At the rVV10 level, LaTiO (space group P4/nmm) shows a lowest ω$_{opt}$(Γ) (< 0 if imaginary) of 83.81 cm-1.
According to MACE-MPA-0 (machine-learned potential), ZrNi$_{4}$Cu (space group F-43m) has a lowest ω$_{opt}$(Γ) (< 0 if imaginary) of 107.3 cm-1.
According to MACE-MPA-0 (machine-learned potential), CrCoNi$_{2}$ (space group P4/mmm) (lattice parameters set to CrCoPt$_{2}$ values) has a lowest ω$_{opt}$(Γ) (< 0 if imaginary) of 116.9 cm-1.
According to EAM (force field), Ta2CuAl5 (space group P4/mmm) has a lowest ω$_{opt}$(Γ) (< 0 if imaginary) of 62.00 cm-1.
According to GFN1-xTB (tight binding), Ga$_{3}$AlSbAs$_{3}$ (space group P3m1) has a lowest ω$_{opt}$(Γ) (< 0 if imaginary) of 27.42 cm-1.
According to r²SCAN+rVV10, Pb2TeBr2 (space group R-3m) (on the lattice of Pb2TeI2) has a lowest ω$_{opt}$(Γ) (< 0 if imaginary) of 37.51 cm-1.
At the LDA level, Ca3PbS4 (space group P4/mmm) shows a lowest ω$_{opt}$(Γ) (< 0 if imaginary) of 54.21 cm-1.
According to HSE06, Ba$_{4}$SrAu$_{2}$S$_{7}$O (space group Cm) (-1.5% (100) biaxial strain) has a lowest ω$_{opt}$(Γ) (< 0 if imaginary) of 28.14 cm-1.
According to PBEsol, CaPbHf$_{2}$O$_{6}$ (space group Imm2) has a lowest ω$_{opt}$(Γ) (< 0 if imaginary) of -41.19 cm-1, a one-third of the trace of the high-frequency dielectric tensor of 5.399 and a direction-averaged n(0) of 2.324.
According to r²SCAN+D3(BJ)-ATM, Mg$_{2}$Si$_{2}$GeO$_{8}$ (space group C2) has a lowest ω$_{opt}$(Γ) (< 0 if imaginary) of 204.9 cm-1, a one-third of the trace of the high-frequency dielectric tensor of 3.051 and a direction-averaged n(0) of 1.747.
At the PBEsol level, Zr$_{3}$NbAl$_{2}$C$_{2}$ (space group P3m1) shows a lowest ω$_{opt}$(Γ) (< 0 if imaginary) of 72.98 cm-1, a phonon-limited in-plane resistivity ρ$_{ab}$ at 300 K of 29.88 μΩ·cm, a ρ$_{ph}$(300 K) along c of 57.52 μΩ·cm, a dimensionless electron–phonon coupling λ$_{el}$-ph of 0.349 and an electronic mean free path ℓ at 300 K of 7.117 nm.
According to PBEsol, CdZnSeTe (space group I212121) (at 8 GPa) has a lowest ω$_{opt}$(Γ) (< 0 if imaginary) of 14.18 cm-1.